Computed values

[RPBE//rev-vdW-DF2] the reaction CH3CH(CH3)OH* → CH3C(CH3)OH* + H* on Mo(110) precovered with 1.1 PhMe per nm², 1.75 nm² cell (remark: any barrier to entering the layer is left out): energy of the transition state relative to the gas-phase reactant = 1.11 eV